Computed values

According to r2SCAN+U, monoclinic PuSr2LiO6 (#14) has a number of electrons in occupied 6d states per Pu atom of 1.7, an occupied Pu 6d band centre relative to the VBM of -3.20 eV, a number of electrons in occupied 5f states per Pu atom of 4.7, an occupied Pu 5f band centre relative to the VBM of -1.81 eV, a number of electrons in occupied 2p states per O atom of 4.8 and an occupied O 2p band centre relative to the VBM of -1.88 eV.

According to DFT-r2SCAN, orthorhombic SnZn2Pt5 (#55) has a number of electrons in occupied 5d states per Pt atom of 9.2, a mean energy of the filled platinum 5d states measured from the Fermi level of -3.33 eV, a number of electrons in occupied 3d states per Zn atom of 10, a mean energy of the filled zinc 3d states measured from the Fermi level of -7.33 eV, a number of electrons in occupied 5s states per Sn atom of 1.4 and a mean energy of the filled tin 5s states measured from the Fermi level of -8.86 eV.

At the DFT-r2SCAN level, Co3SnB (Pm-3m) shows a number of electrons in occupied 3d states per Co atom of 7.9, a mean energy of the filled cobalt 3d states measured from the Fermi level of -2.31 eV, a number of electrons in occupied 5s states per Sn atom of 1.4, a mean energy of the filled tin 5s states measured from the Fermi level of -8.58 eV, a number of electrons in occupied 5p states per Sn atom of 2.8 and a mean energy of the filled tin 5p states measured from the Fermi level of -4.31 eV.

At the r2SCAN+rVV10 level, orthorhombic ZnSr2SbP (#36) shows a number of electrons in occupied 3p states per P atom of 4.9 and an occupied P 3p band centre relative to the VBM of -1.97 eV.

At the DFT-r2SCAN level, orthorhombic Ga2Zn9Y3 (#71) shows a number of electrons in occupied 4p states per Ga atom of 3.3 and a mean energy of the filled gallium 4p states measured from the Fermi level of -3.00 eV.

At the DFT-r2SCAN level, orthorhombic Ca3Ba7 (#38) shows a number of electrons in occupied 5p states per Ba atom of 6.0 and a mean energy of the filled barium 5p states measured from the Fermi level of -14.73 eV.

At the DFT-r2SCAN level, tetragonal Sn3GaPd4Ba2 (#115) shows a number of electrons in occupied 5p states per Ba atom of 6.0, a mean energy of the filled barium 5p states measured from the Fermi level of -13.44 eV, a number of electrons in occupied 4d states per Pd atom of 9.4, a mean energy of the filled palladium 4d states measured from the Fermi level of -3.13 eV, a number of electrons in occupied 4s states per Ga atom of 1.4 and a mean energy of the filled gallium 4s states measured from the Fermi level of -5.91 eV.

According to DFT-r2SCAN, Zn2Al (P-3m1) has a number of electrons in occupied 3d states per Zn atom of 10, a mean energy of the filled zinc 3d states measured from the Fermi level of -7.95 eV, a number of electrons in occupied 3p states per Al atom of 2.7 and a mean energy of the filled aluminum 3p states measured from the Fermi level of -4.65 eV.

According to DFT-r2SCAN, tetragonal Ga4AgPt3Sr2 (#115) has a number of electrons in occupied 5d states per Pt atom of 9.1, a mean energy of the filled platinum 5d states measured from the Fermi level of -3.43 eV, a number of electrons in occupied 4d states per Ag atom of 9.7, a mean energy of the filled silver 4d states measured from the Fermi level of -5.52 eV, a number of electrons in occupied 4s states per Ga atom of 1.4 and a mean energy of the filled gallium 4s states measured from the Fermi level of -6.58 eV.

According to DFT-r2SCAN, tetragonal SnPt5Mn (#123) has a number of electrons in occupied 5p states per Sn atom of 2.6 and a mean energy of the filled tin 5p states measured from the Fermi level of -3.89 eV.

According to r2SCAN+rVV10, triclinic Os2AgF12 (#2) has a number of electrons in occupied 4d states per Ag atom of 9.6, a mean energy of the filled silver 4d states measured from the Fermi level of -1.84 eV, a number of electrons in occupied 5d states per Os atom of 4.9, a mean energy of the filled osmium 5d states measured from the Fermi level of -4.93 eV, a number of electrons in occupied 2p states per F atom of 5.5 and a mean energy of the filled fluorine 2p states measured from the Fermi level of -4.43 eV.

At the DFT-r2SCAN level, hexagonal InCa3Na3P4 (#186) shows a number of electrons in occupied 5s states per In atom of 1.0, an occupied In 5s band centre relative to the VBM of -6.72 eV, a number of electrons in occupied 5p states per In atom of 2.1, a number of electrons in occupied 3p states per P atom of 4.6 and an occupied P 3p band centre relative to the VBM of -1.50 eV.